First-principles data

Task: estimate the r²SCAN result for an O atom (bonded to 1 In, 1 Ga and 1 Zn; 3.92 Å from the defect) at interstitial H (charge -1; as H on metal; nearest metals Ga at 1.6 Å, Zn at 2.0 Å, Ga at 2.6 Å, Zn at 3.1 Å and In at 3.2 Å) in low-density a-InGaZnO4 (ρ = 5.53 g/cm³) (remark: such values missed their lab check; a learned potential made the glass; usually not the lowest form at this charge).
Answer: oxygen-17 quadrupolar coupling C_Q 4.90 MHz and η (EFG) 0.31

Task: estimate the harmonic transition-state theory on RPBE//rev-vdW-DF2 result for the reaction Ru(C6H6)(tmm)* → Ru(CH2C(CH)CH2)(C6H6)* + H* on Ru(0001) (tmm: trimethylenemethane) (remark: the reactant is unbound in this method, so this means little).
Answer: log10(k_1/s⁻¹), forward step, T = 200 °C 9.7, log10(k_1/s⁻¹), forward step, T = 300 °C 10.2 and log10(k_1/s⁻¹), forward step, T = 400 °C 10.5

Q: What does HSE06 ΔSCF on r2SCAN+rVV10 geometries give for a Si atom (in H3OSi; bonded to 2 H and O, and to O of the surface) of the adsorbed product of the step O-SiH2I* + H2O → O-SiH2(OH)* + HI (earlier: SiH2I2 binds at O-H and loses I as HI) on a-SiO2 with OH coverage of 4.1 nm⁻² (surface concentration Γ = 0.69 nm⁻²) (remark: not checked against measurements; one small patch, and a learned potential made the glass; the surface is metastable, as it has a lower form; the product may have lower forms)?
A: The Si 2p3/2 core-electron binding energy shift (ΔCEBE) from Si attached to 2 H and 2 I in an isolated SiH2I2 molecule is -0.14 eV.

Task: estimate the ωB97M-V//ωB97X-D3(BJ) result for the gas-phase dissociative electron attachment e⁻ + SnHEt → SnEt + H⁻ (remark: not checked against measurements).
Answer: thermodynamic threshold (T = 0 K) 1.85 eV

Task: estimate the r2SCAN+rVV10//rev-vdW-DF2 result for the elementary step CH3CH(CH3)OH* + * → CH3CH(CH2)OH* + H* on Co(0001) (remark: the same calculation in rev-vdW-DF2 missed its lab check).
Answer: intrinsic activation energy of the surface step, from the adsorbed reactant 0.95 eV and TS energy vs. gas-phase reactant 0.10 eV

Task: estimate the r2SCAN+rVV10 result for a (001)-oriented SrRuO3/P4mm-PbTiO3/SrRuO3 heterostructure with SrO-terminated electrodes under short-circuit boundary conditions (17 cation planes thick, ending in TiO2, cubic perovskite SrRuO3 strained to fit the film, abrupt single-domain model, with Sn in place of all the outermost cations at its top interface, polarized away from the top interface, planes counted from the interface that the polarization points away from) (remark: not checked against measurements).
Answer: Fermi-level density of states of cation layer 7 2.5e-06 per eV per cation, Fermi-level density of states of cation layer 8 6.5e-07 per eV per cation, Fermi-level density of states of cation layer 9 6e-07 per eV per cation, Fermi-level density of states of cation layer 10 5.2e-06 per eV per cation, Fermi-level density of states of cation layer 11 1.4e-05 per eV per cation and Fermi-level density of states of cation layer 12 4.6e-05 per eV per cation

Q: What does r²SCAN give for oxygen interstitial (O_i) in amorphous In-Ga oxide with In:Ga = 1:2 (charge -2, as an oxide ion, with O bonded to Ga at 1.90 Å, Ga at 1.90 Å, Ga at 2.04 Å) (remark: a learned potential made the glass)?
A: The highest harmonic vibrational frequency of the defect atoms (host fixed) is 624 cm⁻¹ and the QTAIM charge of that O atom is -1.33 e.

Task: estimate the r2SCAN+rVV10 result for HF-modified GaN(0001) (1.0 HF adsorbed per nm², top Ga initially 75% OH-capped and 25% H2O-capped) (1.05 nm² supercell) (remark: from a provisional projection; the polar slab has an unscreened field; the starting surface has a lower form).
Answer: bond-averaged F-Ga ICOHP for added F atoms with Ga coordination number 1 -6.60 eV and ICOBI_avg (F–Ga) for added F with 1 F–Ga bonds 0.60

Task: estimate the CCSD(T)//ωB97X-D3(BJ) result for the gas-phase dissociation SiEt2Cl2 → SiEt2Cl + Cl (remark: not checked against measurements).
Answer: bond cleavage energy at 0 K 4.95 eV

Task: estimate the ωB97M(2)//PBE0-D3(BJ) result for the gas-phase reaction SiH3OCH(CH2N(CH3)2)(CH3) → SiH3OC(CH2)(CH3) + HN(CH3)2 (remark: not checked against measurements).
Answer: ΔH_rxn at 298 K 71.9 kJ/mol

Task: estimate the r2SCAN+rVV10 with PBEsol's Born charges and ε∞ result for rutile TiO2 with 2 Al for Ti and 1 O vacancy in 16 formula units (lowest arrangement found, (101) film strained 50% of the way to the lattice of MoO2, space group P1, the ideal rutile cell's axes, single domain at 0 K and fixed strain) (remark: this method missed its lab check; the rutile cell can't hold a distortion that may lower it; for one orientation of the dopants; seems to include a switch that may be irreversible; the cell is polar, so this may be a frozen ferroelectric's response; r2SCAN+rVV10 missed a lab check of how strain shifts anatase's soft mode; undoped rutile TiO2 comes out much too soft).
Answer: change in out-of-plane polarization from 0 to 1 MV/cm, for the softer sign of the field 26.69 μC cm⁻² and stored energy density at an out-of-plane field of 1 MV/cm in the softer direction 6.33 J/cm³

Q: What does ωB97M-V//ωB97X-D3(BJ) give for gaseous ZrOF2 (name: difluorooxozirconium) (remark: not checked against measurements)?
A: The vertical ionization energy is 11.34 eV, the IP_ad is 10.46 eV, the electron affinity (vertical) is 1.41 eV, the adiabatic electron affinity EA_ad is 1.54 eV and the VDE of the anion is 1.67 eV.

Task: estimate the rev-vdW-DF2 result for the Al(C2H5)2* + TiI4* → Al(C2H5)2I* + TiI3* step on the (110) surface of Al3Ti with Al termination (remark: this method puts whole depositions too far uphill).
Answer: reaction energy relative to isolated adsorbed species, without coadsorbate interactions 0.03 eV

Task: estimate the B2GP-PLYP-D3(BJ)//ωB97X-D3(BJ) result for dissociative electron attachment to gas-phase Zr(O)H2 yielding Zr(O)H⁻ + H (remark: not checked against measurements).
Answer: thermodynamic threshold (T = 0 K) 1.73 eV

Q: What does r2SCAN on HSE06 geometries give for a nitrogen-on-oxygen substitution paired with a nitrogen-on-oxygen substitution in monoclinic HfO2 (P21/c) (charge +1, spin 1/2, on the O site with 3 Hf at a mean 2.08 Å and the O site with 3 Hf at a mean 2.08 Å, about C1 symmetry, nucleus: Hf with 6 O at 2.06 to 2.27 Å and 1 N at 2.20 Å, 3.01 Å from the atom with the most spin)?
A: The Voronoi spin population of the atom is 0.032 electrons.

Task: estimate the transition-state theory with Eckart tunneling on r2SCAN-D4//ωB97X-D3(BJ) result for the addition WO2Cl2(g) + H2(g) → WH(O)(OH)Cl2(g) (remark: not checked against measurements; may be far slower at low pressure).
Answer: log₁₀ of the rate coefficient in cm³ molecule⁻¹ s⁻¹ at 100 °C in the high-pressure limit -31.3, log₁₀ of the rate coefficient in cm³ molecule⁻¹ s⁻¹ at 200 °C in the high-pressure limit -27.5, log₁₀ of the rate coefficient in cm³ molecule⁻¹ s⁻¹ at 300 °C in the high-pressure limit -24.8 and log₁₀ of the rate coefficient in cm³ molecule⁻¹ s⁻¹ at 400 °C in the high-pressure limit -22.9